Calculated properties

rev-vdW-DF2 predicts that the band of the Si-O stretch of OH bonded to Si (4 modes per cell) at the reacting site after the step O-H* + MoO2Cl2 → O-MoO2Cl* + HCl on Si(111) slab bearing a single chemisorbed OH on every top-layer atom (1.2 nm² cell) (remark: an idealized termination; the product may have lower forms) has an intensity-weighted centroid of the harmonic frequencies of 788 cm-1.
rev-vdW-DF2 gives atomic H adsorbed on Mo(110) precovered with 2.3 acac per nm² (1.75 nm² cell, acac: acetylacetonate) (remark: this method missed its lab check on clean surfaces; the layer has a lower arrangement that the search missed; the clean surface's cell may differ in width) a ΔΔE_ads vs. clean surface (positive = weaker binding) of 0.04 eV.